compound & symmetry & case & theory & remark & result \\
\hline
FeIr3 & Pm-3m & - & DFT-PBE & not the ground state & D(E) averaged from about 0.2 eV below to about 0.2 eV above E$_{F}$ 1.226 states/eV per atom; average electron speed at the Fermi level 3.206 10⁵ m/s; spin polarization near E$_{F}$ 30.23 %; highest spin moment of any atom 2.797 μ_B \\
InBSb$_{2}$ & No. 160 & - & DFT (LDA) & - & D(E) averaged from about 0.2 eV below to about 0.2 eV above E$_{F}$ 0.208 states/eV per atom; average electron speed at the Fermi level 4.739 10⁵ m/s \\
NaCl-type scandium monosulphide & - & - & revPBE & - & D(E) averaged from about 0.2 eV below to about 0.2 eV above E$_{F}$ 0.537 states/eV per atom; average electron speed at the Fermi level 7.215 10⁵ m/s \\
CdSn$_{2}$CuO$_{4}$ (cadmium tin copper oxide) & No. 99 & under 2 GPa & rev-vdW-DF2 & doubtful & D(E) averaged from about 0.2 eV below to about 0.2 eV above E$_{F}$ 0.132 states/eV per atom \\
TiNbO$_{4}$ (titanium niobium oxide) & No. 115 & under 6 GPa & PW91 & - & D(E) averaged from about 0.2 eV below to about 0.2 eV above E$_{F}$ 0.697 states/eV per atom; spin polarization near E$_{F}$ 86.31 %; highest spin moment of any atom 0.458 μ_B \\
HfWN$_{2}$ (hafnium tungsten nitride) & No. 187 & - & PW91 & - & D(E) averaged from about 0.2 eV below to about 0.2 eV above E$_{F}$ 0.329 states/eV per atom; average electron speed at the Fermi level 2.802 10⁵ m/s \\
SnReS$_{4}$ (tin rhenium sulfide) & No. 156 & - & vdW-DF2 & - & D(E) averaged from about 0.2 eV below to about 0.2 eV above E$_{F}$ 0.432 states/eV per atom; spin polarization near E$_{F}$ 69.06 %; highest spin moment of any atom 0.743 μ_B \\
Y$_{2}$AlCoO$_{6}$ (yttrium aluminum cobalt oxide) & No. 187 & - & DFT-PBE & not the ground state & D(E) averaged from about 0.2 eV below to about 0.2 eV above E$_{F}$ 0.384 states/eV per atom; spin polarization near E$_{F}$ -84.33 %; highest spin moment of any atom 1.598 μ_B \\
Hf3Nb3C4 & P3m1 & at 4 GPa & DFT-PBEsol & - & D(E) averaged from about 0.2 eV below to about 0.2 eV above E$_{F}$ 0.562 states/eV per atom \\
zinc-blende tantalum(IV) carbide & - & - & DFT-r2SCAN & - & D(E) averaged from about 0.2 eV below to about 0.2 eV above E$_{F}$ 0.321 states/eV per atom; average electron speed at the Fermi level 7.577 10⁵ m/s \\
Hf$_{3}$TiCN$_{3}$ & No. 99 & - & rev-vdW-DF2 & - & D(E) averaged from about 0.2 eV below to about 0.2 eV above E$_{F}$ 0.313 states/eV per atom \\
VSnS4 & Cmmm & at 3 GPa & DFT-PBEsol & - & D(E) averaged from about 0.2 eV below to about 0.2 eV above E$_{F}$ 0.364 states/eV per atom; spin polarization near E$_{F}$ 59.86 %; highest spin moment of any atom 1.069 μ_B \\
W$_{3}$Ag intermetallic & No. 65 & under 4.5 GPa & DFT-PBEsol & - & D(E) averaged from about 0.2 eV below to about 0.2 eV above E$_{F}$ 0.591 states/eV per atom; average electron speed at the Fermi level 5.574 10⁵ m/s \\
yttrium nickel borocarbide & No. 139 & under 10 GPa & DFT-PBEsol & - & D(E) averaged from about 0.2 eV below to about 0.2 eV above E$_{F}$ 0.440 states/eV per atom \\
ScBN$_{2}$ & No. 187 & with the lattice vectors of AlBN$_{2}$ & optB88-vdW & - & D(E) averaged from about 0.2 eV below to about 0.2 eV above E$_{F}$ 0.370 states/eV per atom \\
Ti3W2Cu5 & P3m1 & at 10 GPa & AM05 & doubtful: the average over energy may be far from the value at the Fermi level itself, and can even change the other way & D(E) averaged from about 0.2 eV below to about 0.2 eV above E$_{F}$ 0.913 states/eV per atom \\